Simulation summary

When MoTe<sub>2</sub> in P2<sub>1</sub>/m is calculated with PBE+D3(BJ), the average DOS within approximately ±0.4 eV of the Fermi level is 0.368 states/eV per atom.

We ran DFT (LDA) on Zr<sub>6</sub>CN<sub>5</sub> in C2/m and found that its average DOS within approximately ±0.4 eV of the Fermi level is 0.296 states/eV per atom.

We ran optB88-vdW on Fe<sub>2</sub>PtPd in I4/mmm and found that its average DOS within approximately ±0.4 eV of the Fermi level is 0.770 states/eV per atom, its spin polarization near E<sub>F</sub> is -54.86 % and its maximum local spin moment is 2.935 Bohr magnetons.

When RuCo<sub>3</sub>Si<sub>8</sub> in R-3m is calculated with DFT-r2SCAN, the average DOS within approximately ±0.4 eV of the Fermi level is 0.336 states/eV per atom.

When ordered Ta<sub>0.5</sub>Nb<sub>0.5</sub>MoS<sub>4</sub> in Imm2 (+2% (010) biaxial strain) is calculated with GFN1-xTB (tight binding), the average DOS within approximately ±0.4 eV of the Fermi level is 0.435 states/eV per atom, the total energy per atom referenced to zero strain is 7.689 meV per atom and the average in-plane stress (tensile positive) is 3.379 GPa.

We ran DFT-PBEsol on MnFePdNi<sub>9</sub> in Amm2 and found that its average DOS within approximately ±0.4 eV of the Fermi level is 1.157 states/eV per atom, its spin polarization near E<sub>F</sub> is -34.93 % and its maximum local spin moment is 3.156 Bohr magnetons.

When Mo3ReS8 in Pmm2 (+1% uniaxial strain along [001], other dimensions held) is calculated with rev-vdW-DF2 (remark: doubtful: a control may not isolate what it is meant to, or may not be quite as described), the average DOS within approximately ±0.4 eV of the Fermi level is 0.237 states/eV per atom.

When ScB2As3 in P-3m1 (on the lattice of AlB2As3) is calculated with DFT (LDA), the average DOS within approximately ±0.4 eV of the Fermi level is 0.537 states/eV per atom.